Calculated properties

- PdNi3 [Cmmm], -1% uniaxial strain along [001]: DFT (PBE) lattice constant a 5.150 Å, lattice constant b 7.248 Å, lattice constant c 2.594 Å, density 9.689 g/cm³, mean distance to the nearest neighbour 2.574 Å, shortest distance from Ni to its first shell of neighbours 2.574 Å
- Cu2GaAlO4 [P-3m1, trigonal], uniaxial strain ∥ [0001]: +1%: DFT (PBEsol) lattice constant a 2.904 Å, lattice constant c 11.48 Å, density 5.701 g/cm³, mean distance to the nearest neighbour 1.887 Å, shortest distance from O to its first shell of neighbours 1.863 Å, longest distance from O to its first shell of neighbours 1.978 Å
- Ta3W2C5 [I4/mmm, tetragonal], -0.8% (001) biaxial strain: DFT (PBE) lattice constant a 3.112 Å, lattice constant c 22.31 Å, density 14.92 g/cm³, mean distance to the nearest neighbour 2.200 Å, shortest distance from W to its first shell of neighbours 2.201 Å, longest distance from W to its first shell of neighbours 2.247 Å
- Zn2Fe2Ir2O9 [P-3c1, trigonal]: PBE+U lattice constant a 5.207 Å, lattice constant c 13.85 Å